1. InAl2P3 [Imm2]: a fit to the RPA's screening (on r2SCAN's bands) inverse range of the screening 1.21 Å⁻¹
2. GeHgK2Te4 [I-42m]: a fit to the RPA's screening (on r2SCAN's bands) inverse range of the screening 1.14 Å⁻¹
3. AsInSe [Pbam]: a fit to the RPA's screening (on r2SCAN's bands) inverse range of the screening 1.16 Å⁻¹
4. LiO2Ta [R3m]: a fit to the RPA's screening (on r2SCAN's bands) inverse range of the screening 1.42 Å⁻¹
5. As4BeCdGe2 [I-4]: a fit to the RPA's screening (on r2SCAN's bands) inverse range of the screening 1.20 Å⁻¹
6. F2Sr2Te [I4/mmm]: a fit to the RPA's screening (on r2SCAN's bands) inverse range of the screening 1.25 Å⁻¹
7. KScSiO4 [P31c]: a fit to the RPA's screening (on r2SCAN's bands) inverse range of the screening 1.32 Å⁻¹
8. ordered Cd0.5Zn0.5Te0.25Se0.75 [C2]: a fit to the RPA's screening (on r2SCAN's bands) inverse range of the screening 1.19 Å⁻¹